Crystal; Symmetry; Theory; Theoretical VBM–CBM gap [eV]
AgZn6AlTe2S6; Cm; r²SCAN; 1.5
AuTaS3; Cmcm; HSE; 0.3